Computed values

Crystal & Space group & System & Functional & Remark & Result \\
\hline
Pca2₁ ZrO2 with Ga on 3.12% and V on 3.12% of the cation sites & - & stress-free, one quasi-random Zr30GaVO64 cell, uniform polarization reversal through the tetragonal structure & DFT (LDA) & the same calculation in r2SCAN+rVV10 missed its lab check; real films switch at far lower fields & intrinsic E_c from the steepest slope of the path (forward) 10.6 MV/cm; intrinsic E_c from the steepest slope of the path (backward) 9.7 MV/cm \\
OH-covered monoclinic HfO2(-111) (2.3 terminal OH nm⁻², 2.3 bridging OH nm⁻²) & - & band of the Hf-O stretch of O bonded to two Hf (one mode per cell) at the reacting site after the step O-H* + O-HfCl3* → (O)2HfCl2* + HCl (earlier: HfCl4 binds at O-H and loses Cl as HCl), 1.3 nm² cell & r2SCAN+rVV10 & not checked against measurements; the product may have lower forms; less sure, as it couples to atoms that were held & surface-normal component of the infrared intensity per cell 21 km/mol \\
hydroxylated β-Ga2O3(010) with 5.8 terminal and 5.8 bridging OH/nm² & - & reaction O-H* + GaI3 → O-GaI2* + HI (first ligand exchange), 1.37 nm² cell & r2SCAN+rVV10 & - & Bader partial charge of the reacting hydrogen atom at the transition state 0.15 e; Bader partial charge of the reacting gallium atom at the transition state 1.60 e; Bader partial charge of the reacting iodine atom at the transition state -0.13 e \\
HBr on AlN(0001), top Al atoms three-quarters OH-terminated and one-quarter H2O-terminated & - & coverage 1.00 per nm², intact & HSE06-D3//r2SCAN+rVV10 & not checked against measurements; the slab has an unscreened polarization field; the surface is metastable, as it has a lower form; at best metastable, as a reacted form is lower in r2SCAN+rVV10 & adsorption energy (negative if bound) -0.25 eV \\
Ge(111) with each topmost Ge atom capped by a single H & - & band of the Ge-H stretch of GeH bonded to three Ge (the lower in wavenumber of 2 such; 2 modes per cell) at the reacting site after the step Ge-H* + SiMe3(NMe2) → Ge-SiMe3* + HNMe2, 1.2 nm² cell & DFT-PBEsol & the product may have lower forms & mean bond length ⟨r⟩ of the stretching bonds 1.557 Å \\
amorphous GaZnO_x (Ga/Zn = 5/1) & - & O atom (neighbours Ga at 1.85 Å (which has 4 O), Ga at 1.93 Å (5 O), Ga at 1.98 Å (5 O)), defect-free, quenched sample 1, 1 eV broadening, energy scale calibrated to ZnO's measured peak & r2SCAN with a full core hole & not checked against measurements; a learned potential made the glass & maximum cross-section σ_max of the 1st of 4 O K-edge absorption peaks 1.10 Mb; oxygen K-edge photoabsorption cross section at peak 2 of 4 0.98 Mb; σ_abs at the 3rd of 4 O K-edge peaks 0.54 Mb; oxygen K-edge X-ray absorption cross section at peak 4 of 4 0.49 Mb \\
amorphous In-Ga-Zn oxide (In:Ga:Zn = 5:1:6) & - & O atom (bonded to 2 In and 1 Zn; 2.92 Å from the defect) at an O vacancy (charge +2; the missing O was bonded to 2 In and 1 Ga; nearest metals Ga at 1.8 Å, In at 2.4 Å, In at 2.6 Å, Zn at 3.2 Å and In at 3.5 Å) & LAK on r2SCAN geometries & such values missed their lab check; a learned potential made the glass & C_Q (e²qQ/h) of ¹⁷O 3.81 MHz \\
amorphous phase of In-Ga-Zn-O with 3:2:1 cation stoichiometry & - & O atom (neighbours Ga at 1.85 Å (which has 5 O), In at 2.16 Å (6 O), In at 2.23 Å (6 O)), defect-free, quenched sample 3, 1 eV broadening, energy scale calibrated to ZnO's measured peak & r2SCAN with a full core hole & such values missed their lab check; a learned potential made the glass & X-ray absorption onset E_onset at the O K edge (0.25 Mb criterion) 531.52 eV; center of gravity of the O K-edge absorption from 528 to 548 eV 538.37 eV; O K-edge NEXAFS peak position (1st of 5) 532.7 eV; O K-edge XAS peak position (peak 2 of 5) 534.6 eV; oxygen K-edge NEXAFS peak position (3rd peak out of 5) 536.6 eV; O K-edge NEXAFS peak position (4th of 5) 539.6 eV \\
HfZrO4 & Pc, #7 & F substituting for O neighboring W substituting for Hf, polar orthorhombic phase, Hf and Zr in alternate (001) planes, charge 0, spin 3/2, on the O site with 2 Hf and 1 Zr at a mean 2.11 Å, about C1 symmetry, nucleus: O with 1 Hf at 2.04 Å and 2 Zr at 2.04 to 2.15 Å, 2.8 Å from the atom with the most spin & DD-PBE0 on HSE06 geometries & - & isotropic ¹⁷O hyperfine constant A_iso -10.2 MHz; ¹⁷O dipolar hyperfine coupling T (A∥ = a_iso + 2T) -1.07 MHz; electric quadrupole interaction constant eQV_zz/h of O-17 -0.93 MHz; local spin population from Voronoi analysis 0.041 electrons \\
amorphous InGaO_x (In/Ga = 1/2) & - & O atom (bonded to 1 In and 3 Ga; 3.07 Å from the defect) at an O vacancy (charge 0; the missing O was bonded to 3 Ga; nearest metals Ga at 1.5 Å, Ga at 1.5 Å, Ga at 2.4 Å, Ga at 3.0 Å and Ga at 3.0 Å) & DFT (r2SCAN) & such values missed their lab check; a learned potential made the glass & C_Q (e²qQ/h) of ¹⁷O 3.09 MHz; η (EFG) 0.50 \\
zinc substituting for aluminum near the interface of amorphous Al2O3 on amorphous InGa3Zn2O8 & - & 1.3 Å into the amorphous Al2O3 from interface 2, at a site bonded to 4 O & DFT (r2SCAN) & one site in one model; the glass itself may hold the carrier; a charge may be bound only by the small cell; the same calculation in HSE06 missed its lab check & 0/-1 CTL referenced to the VBM of amorphous InGa3Zn2O8 0.34 eV \\
amorphous GaZnO_x (Ga/Zn = 1/1) & - & Zn atom (bonded to 3 O and 1 H; to 4 O without the defect; 1.88 Å from the defect) at an O vacancy holding one H (charge -1; as H on metal; the missing O was bonded to 1 Ga and 2 Zn; nearest metals Ga at 1.7 Å, Zn at 2.0 Å, Zn at 2.3 Å, Zn at 2.8 Å and Ga at 3.6 Å) & HSE06 on r2SCAN geometries & such values missed their lab check; a learned potential made the glass; it may ionize in a larger cell; metals trap two of the electrons & C_Q(⁶⁷Zn) -26.1 MHz \\
OH-terminated amorphous InGaZnO4 (6.9 OH nm⁻²) & - & band of the In-O stretch of OH bonded to In and Zn (mixed with the Al-O stretch of O bonded to Al, Ga and In; Ga-O stretch of O bonded to Al, Ga and In; 2 modes per cell) at the reacting site after the step O-H* + O-AlMe2* → (O)2AlMe* + CH4 (earlier: AlMe3 monomer binds at O-H and loses Me as CH4), 1.2 nm² cell & rev-vdW-DF2 & one small patch, and a learned potential made the glass; the product may have lower forms & mean bond length ⟨r⟩ of the stretching bonds 2.086 Å \\
clean RuAl(110) surface & - & ordered monolayer of the thiol C11H24S (R-SH → RS* + ½ H2, R = undecyl), 3.19 molecules per nm², 2 per cell & rev-vdW-DF2 & this kind of calculation missed its lab check; r2SCAN+rVV10's magnetism here may be an artefact & molecular layer thickness, taken as the vertical distance from the uncoated surface's top atom to the layer's top atom, H not counted 10.6 Å \\
the gas-phase protolysis SiH2I2 + HN(CH3)2 → SiHI2N(CH3)2 + H2 & - & - & ωB97M-V//ωB97X-D3(BJ) & - & molar reaction enthalpy Δ_rH at T = 298 K -64.2 kJ/mol; Δ_rG(100 °C, 1 bar) -48.0 kJ/mol; Δ_rG(200 °C, 1 bar) -43.6 kJ/mol; Δ_rG(300 °C, 1 bar) -39.4 kJ/mol; Δ_rG(400 °C, 1 bar) -35.3 kJ/mol \\
interstitial O near the interface of Al2O3 on Al0.25Ga0.75N(0001) & - & 0.9 Å into the amorphous Al2O3 from interface 1, the Ga face, (0001), of Al0.25Ga0.75N against Al2O3, bonded to 3 Al at charge +1, bonded to 3 Al at charge -2 & HISS & one site in one model; the defect moves or rebonds away from this site; its depth differs with its charge; the same calculation in HSE06 missed its lab check & effective U for charge state 0 2.00 eV \\
α-quartz SiO2 & - & C substituting for O neighboring an O vacancy defect, net spin 1 μB at charge +3 and 0 μB at charge +2, in a metastable form at charge +2 & DFT (r2SCAN) & one charge is never the lowest (negative U); a lower electronic state was found; the pair isn't bound at some charges; an unsure charge correction; such values missed their lab check & lattice relaxation energy in charge state +3, starting from the relaxed structure of charge state +2 2.21 eV; lattice relaxation energy in charge state +2, starting from the relaxed structure of charge state +3 2.13 eV \\
bare Mo(110) & - & C atom (bonded to 3 H and C; one of 6 alike) of intact adsorbed Mo(NtBu)2(NMe2)2, coverage 0.65 per nm² & r2SCAN on r2SCAN+rVV10 geometries & at best metastable, as a reacted form is lower & C Bader charge (ground state) -0.01 e; net Bader charge of the core-ionized carbon atom, core-hole charge included -1.10 e; Bader electron gain ΔN of the adsorbate in response to core ionization (overestimates the transferred charge) 0.58; initial-state C 1s CLS range over like atoms (max − min) 0.33 eV \\
otherwise hydrogen-terminated Ge(001) 2x1 surface & - & reaction Si3H8(g) → Si2H5* + SiH3* (dissociative adsorption; Si2H5 goes to the Ge atom and SiH3 to the Sn atom) at the two atoms of one dimer (bare Ge and bare Sn), 2.56 nm² cell & r2SCAN+rVV10 & this method missed its lab check on barriers; one fragment hasn't reached its own site & ΔE‡ (from the adsorbed state) 0.37 eV; transition-state energy relative to the separated reactants -0.22 eV; overall energy barrier (largest rise from any state to a later one) 0.37 eV \\
amorphous In-Ga oxide (In:Ga = 3:1) & - & O atom (neighbours Ga at 1.87 Å (which has 5 O), In at 2.23 Å (6 O), In at 2.27 Å (6 O), In at 2.53 Å (4 O); 2.65 Å from the defect) at an O vacancy holding one H (charge 0; as H on metal; the missing O was bonded to 2 In and 1 Ga; nearest metals In at 2.0 Å, Ga at 2.2 Å, Ga at 2.9 Å, In at 3.3 Å and In at 3.6 Å) & DFT (r2SCAN) & not checked against measurements; a learned potential made the glass; it may ionize in a larger cell; this form is never the stable one in HSE06 & ¹⁷O a_iso -79.0 MHz; principal ¹⁷O HFCC (smallest in magnitude) -71.0 MHz; intermediate-magnitude principal value of the ¹⁷O hyperfine tensor -71.0 MHz; largest-magnitude principal value of the ¹⁷O hyperfine tensor -95.0 MHz \\
*CH3CH(CH3)OH → *CH3C(CH3)OH + *H on PF3*-precovered Ru(0001), 2.9 PF3* nm⁻² & - & 1.02 nm² cell & RPBE//rev-vdW-DF2 & - & activation barrier relative to the adsorbed reactant 1.26 eV; transition-state energy relative to that on the clean surface, both referenced to the gas phase 0.10 eV \\
CHOH* → HCO* + H* on θ-CuAl2(101) (Al/Cu-terminated) & - & - & harmonic transition-state theory on rev-vdW-DF2 & this method missed its lab check on barriers; the surface itself rearranges & lg(k_rev/s⁻¹) at 300 °C, site-normalised, unit coverages 3.1 \\
Si2N2O & Cmc2_1, #36 & Cr substituting for Si, charge +1, spin 1/2, about C1 symmetry, nucleus: Si with 1 O at 1.61 Å and 3 N at 1.71 to 1.76 Å, 2.97 Å from the atom with the most spin & hybrid DFT (HSE06) & the isotropic part lacks core polarization & isotropic HFCC of ²⁹Si -14.2 MHz; anisotropic ²⁹Si hyperfine constant b (A∥ = a + 2b) -1.38 MHz \\
germanium and tin co-doped ZrO2, monoclinic P21/c polymorph, 6.25% and 6.25% of cation sites respectively & - & stress-free, one quasi-random Zr28Ge2Sn2O64 cell & DFT (r2SCAN) & - & average low-frequency dielectric constant at constant strain 19.9; lowest principal static dielectric constant at constant strain 16.5; ε_2^S (static, ε_1^S ≤ ε_2^S ≤ ε_3^S, principal values) 20.1; largest eigenvalue of the static dielectric tensor at fixed strain 23.2 \\
Rh substituted at the Ti position in non-crystalline TiSi & - & mean over sites & RPBE on r2SCAN geometries & not checked against measurements; a learned potential made the glass; some hops don't start from their lowest state; some hops differ from the host atom's; sites were chosen for an easy hop of the host's atom & vacancy binding energy, E_b, with a neighbouring Ti vacancy (positive if attractive) -0.30 eV; relative activation energy for vacancy hopping vs Ti (barrier difference less binding) 0.09 eV \\
In2O3 in the amorphous phase & - & In atom (with a share of the trapped electrons; neighbours O at 2.07, 2.12, 2.17 and 2.50 Å; nearest metal In at 2.89 Å; 1.9 Å from the defect) at an O vacancy with one H 3.3 Å away (charge -1; as H on metal; the missing O was bonded to 3 In; the metals nearest to the vacant site are In at 1.4 Å, In at 1.9 Å, In at 2.3 Å, In at 3.1 Å and In at 3.8 Å) & DFT (r2SCAN) & not checked against measurements; a learned potential made the glass; metals trap two of the electrons, and in HSE06 such forms are almost never as stable as charge +1; without the cell's charged background, about 0.2 eV higher per unit of positive charge; with the core hole its sign may differ & initial-state contribution to the In 1s binding energy shift from the average over In atoms in the defect-free film 0.17 eV; initial-state ΔBE(In 1s) vs. the same atom without the defect 0.40 eV \\
hydroxylated m-ZrO2(-111) at a bridging OH coverage of 4.5 nm⁻² & - & Si atom (bonded to 4 Cl, and to 2 O of the surface) of intact adsorbed SiCl4, coverage 0.75 per nm² & r2SCAN ΔSCF on r2SCAN+rVV10 geometries & not checked against measurements; partly dissociated, with a bond stretched by over 18%; a bond of the surface opens & shift in Si 2p3/2 core ionisation energy relative to silicon attached to 4 Cl in SiCl4 gas -2.44 eV; Si 2p3/2 initial-state shift vs. Si bound to 4 Cl in SiCl4(g) -1.02 eV; final-state relaxation contribution to the Si 2p3/2 chemical shift from silicon bonded to 4 chlorine atoms in the free SiCl4 molecule -1.42 eV \\
alpha-Al2O3 & - & C substituting for O neighboring F substituting for O, charge +1, spin 1, about C1 symmetry, nucleus: O with 4 Al at 1.86 to 2.09 Å, 2.56 Å from the atom with the most spin & r2SCAN on HSE06 geometries & the ground state is unsure; in a test radical the isotropic part was over 25% off the all-electron value & isotropic ¹⁷O hyperfine constant A_iso -20.2 MHz; ¹⁷O dipolar hyperfine coupling T (A∥ = a_iso + 2T) -6.12 MHz \\
W substituting for Sc at the Σ3 (112)[1-10] symmetric tilt grain boundary in L12 Al3Sc & - & 0.61 solute atoms per nm² & DFT (r2SCAN) & not checked against measurements & segregation energy from the same sort of site in bulk Al3Sc (negative if bound) at the most stable site -1.23 eV \\
bare Si(001) slab with 2×1 surface periodicity & - & reaction SiHCl3(g) → SiCl3* + H* (dissociative adsorption) at facing atoms of two dimer rows (bare Si and bare Si), 2.36 nm² cell & transition-state theory on r2SCAN+rVV10 & this method missed its lab check on barriers; a bare dimer is flat rather than buckled in some state; a spin crossing wasn't calculated & decadic logarithm of the rate of passage over the barrier (s⁻¹ per empty site) starting from gas at 1 Torr and 400 °C -1.4; decadic logarithm of the rate of passage over the barrier (s⁻¹ per empty site) starting from gas at 1 Torr and 600 °C -0.5; decadic logarithm of the rate of passage over the barrier (s⁻¹ per empty site) starting from gas at 1 Torr and 800 °C 0.0; decadic logarithm of the rate of passage over the barrier (s⁻¹ per empty site) starting from gas at 1 Torr and 1000 °C 0.5; lg(k/s⁻¹) for passage over the barrier from the adsorbed state at 400 °C 6.7; lg(k/s⁻¹) for passage over the barrier from the adsorbed state at 600 °C 8.0 \\
fluorinated rutile SnO2(110), with 9.3 F per nm² & - & reaction Sn(tfac)2* + F* + Htfac(g) → Sn(tfac)3* + HF(g) (tfac = trifluoroacetylacetonate) at a top Sn atom (originally bonded to 5 O and 1 F), 1.29 nm² cell & rev-vdW-DF2//r2SCAN+rVV10 & not checked against measurements; a state may be metastable; crowded by its periodic images; sensitive to the slab's thickness & ΔE_uptake of the ligand -0.07 eV \\
Mg_Al substitutional defect at the coincidence interface between RuAl(110) and O-terminated SiO2(0001) (α-quartz) & - & one solute atom per 1.26 nm², matched at 10:6 surface cells, rotated by 0°, SiO2 strained by 1.1% and -1% & DFT-PBEsol & not checked against measurements; an idealized interface, with no sites tried inside the SiO2; the partner has distorted; the interface was relaxed in a higher electronic state & min E_seg vs. substitutional solute in bulk RuAl (E_seg < 0: segregation favored) -2.09 eV \\